Simulation summary

We ran binary-encounter-Bethe (BEB) theory on G0W0 levels//ωB97X-D3(BJ) on gaseous RuF3(OH) (name: trifluoro(hydroxo)ruthenium) (remark: not checked against measurements; a ground state's spin is unsure) and found that its electron-impact total ionization cross section (TICS) at 200 eV is 9.30 Å², its electron-impact total ionization cross section (TICS) at 500 eV is 6.08 Å² and its electron-impact total ionization cross section (TICS) at 1000 eV is 3.85 Å².